DFT results

Compound & Space group & Case & Theory & Remark & Surface energy [J/m2] & expt. \\
\hline
Ba$_2$LaLuGa$_2$O$_8$ (021) & P2$_1$, #4 & - & DFT-r2SCAN & - & 1.03 & - \\
TiNbRu2 & P4/mmm & (113) surface & DFT-PBEsol & - & 2.79 & - \\
CsBaSb (10-12) & P6$_3$/mmc, #194 & - & DFT-r2SCAN & - & 0.33 & - \\
orthoferrite SmFeO$_3$ (121) & Pnma, #62 & - & r2SCAN+U & - & 1.32 & - \\
Sr$_2$CaWO$_6$ (111) & P2$_1$/c, #14 & - & DFT-r2SCAN & - & 1.17 & - \\
AcAs (100) & Fm-3m, #225 & - & DFT-r2SCAN & - & 0.60 & - \\
MgHfTaN$_3$ (10-11) & P6$_3$mc, #186 & - & DFT-r2SCAN & - & 2.36 & - \\
6H-GaAs & P63mc & (21-30) surface & r2SCAN+rVV10 & - & 0.90 & GaAs (zinc-blende, F-43m): surface energy 0.86 J/m² ((110) face) \\
InSnTaO$_6$ (210) & P4$_2$nm, #102 & - & DFT-r2SCAN & - & 1.44 & - \\
InAsS$_3$ (103) & Pnma, #62 & - & r2SCAN+rVV10 & - & 0.25 & - \\
Na$_2$PdSn (331) & F-43m, #216 & - & DFT-r2SCAN & - & 0.41 & - \\
orthorhombic perovskite lanthanum gallate (001) & - & - & DFT-r2SCAN & - & 1.35 & - \\
Li4Ag2Te3 & P-3m1 & (0001) surface & r2SCAN+D4 & - & 0.28 & - \\
HoScHg (201) & Pnma, #62 & - & DFT-PBEsol & - & 1.34 & - \\
Si$_4$C$_3$ (211) & I2$_1$3, #199 & - & DFT-r2SCAN & may be polar & 2.25 & - \\
Sc3WN & Pm-3m & (221) surface & DFT-r2SCAN & - & 1.72 & - \\
RuBe3 & Pmma & (210) surface & DFT-r2SCAN & - & 2.74 & - \\
AgMg$_2$InSe$_4$ (11-1) & Cm, #8 & - & r2SCAN+rVV10 & - & 0.50 & - \\
Lu$_5$Zr$_3$Co$_{16}$ (110) & P-43m, #215 & - & DFT-r2SCAN & - & 2.10 & - \\
LuHf$_3$NiRh$_3$Bi$_4$ (11-23) & R3m, #160 & non-spin-polarized & r2SCAN+rVV10 & may be polar & 1.76 & - \\
MgHfS$_3$ (0001) & R-3, #148 & - & DFT-r2SCAN & - & 0.13 & - \\
Sr$_4$Ga$_8$Ge$_{15}$ (3-1-21) & R3, #146 & - & r2SCAN+rVV10 & may be polar & 0.97 & - \\
PaAu$_2$Sn (100) & I4/mmm, #139 & - & DFT-r2SCAN & - & 0.95 & - \\
Si$_7$C (210) & P-43m, #215 & - & DFT-r2SCAN & - & 1.33 & - \\